Computed values

formula & symmetry & theory & remark & bulk elastic modulus [GPa] \\
\hline
CuCaPN & P4/nmm, no. 129 & DFT-PBEsol & - & 111 \\
MgPd2Al & Fm-3m & DFT-r2SCAN & - & 139 \\
Ca₃GeO₅ & P4̄3m, no. 215 & DFT-PBEsol & - & 103 \\
K₅H₃F₂ & C2/m, no. 12 & PET-MAD-S 1.6 (machine-learned potential) & - & 20 \\
W2TiMoS8 & P3m1 & rVV10 & - & 56 \\
Rb2AgAlI6 & Fm-3m & DFT-PBEsol & - & 24 \\
SnSrLi₂Te₃Se & Cm, no. 8 & DFT-PBEsol & - & 27 \\
MoB₄ (molybdenum tetraboride) & P6₃/mmc, no. 194 & DFT-r2SCAN & - & 289 \\
Cu₃AgCo & R3m, no. 160 & DFT-PBEsol & - & 163 \\
InLiSb & P3̄m1, no. 164 & PET-OMat-S (machine-learned potential) & - & 30 \\
ZrHf₂N₄ & C2/m, no. 12 & SevenNet-l3i5 (machine-learned potential) & - & 175 \\
In₂K₃Br₅ & I4/mmm, no. 139 & CAM-B3LYP & - & 15 \\
ZnAu₂SiSe₂S₂ & C2, no. 5 & DFT-HSE06 & doubtful: it relaxed to a cell whose proportions differ from the given one's by over 8% & 35 \\
Al₂W₃Ti₃C₄ & P3̄m1, no. 164 & PET-MAD-S 1.6 (machine-learned potential) & - & 188 \\
SnPb₃Se₂Te₂ & R3m, no. 160 & PET-MAD-S 1.6 (machine-learned potential) & - & 41 \\
Al₄NAs₂P & P3m1, no. 156 & PET-MAD-S 1.6 (machine-learned potential) & - & 89 \\
Sn₂GeSi & P3m1, no. 156 & DFT-HSE06 & - & 58 \\
Ga3AlPBi2As & Pmm2 & DFT-PBEsol & - & 55 \\
CaO4Br2 & Ccce & MACE-MPA-0+D3(BJ) (machine-learned potential) & - & 20 \\
In₃Te₂S₂ & C2/m, no. 12 & DFT-r2SCAN & - & 44 \\
Zr₃TaHf₂N₆ & R32, no. 155 & SevenNet-l3i5 (machine-learned potential) & - & 275 \\
Al₃CoTa₂ & R3̄m, no. 166 & MACE-MPA-0 (machine-learned potential) & - & 179 \\
ZnCuLa₄ & P4/mmm, no. 123 & PET-OMAD-S (machine-learned potential) & doubtful: it relaxed to a cell whose proportions differ from the given one's by over 8% & 34 \\
Pt₂RhSc & P4/mmm, no. 123 & DFT-PBEsol & - & 224 \\
ZnHg3S4 & R3m & BEEF-vdW & - & 49 \\
Sr2ScNbO6 & Fm-3m & BEEF-vdW & - & 146 \\
AlCaLa₂ & P4mm, no. 99 & DFT-HSE06 & - & 30 \\
Cu₃Ir & I4/mmm, no. 139 & PET-MAD-S 1.6 (machine-learned potential) & - & 190 \\
Ga₄P₂AsSb & Pmm2, no. 25 & GFN1-xTB (tight binding) & - & 63 \\
TaIrCu4 & F-43m & PET-OMat-S (machine-learned potential) & - & 199 \\
Sn₂CdMgSbAs₃ & Cm, no. 8 & PET-OMat-S (machine-learned potential) & - & 42 \\
Zn₂GeSiSb₄ & I4̄2m, no. 121 & PET-OMat-S (machine-learned potential) & - & 47 \\